First-principles data

TiNb3S8 (P-3m1); PET-MAD-S 1.6 (machine-learned potential) (remark: doubtful: it includes the strain energy of another functional's geometry); energy of mixing from TiS2 and NbS2 in the P-3m1 structure 3.116 meV/atom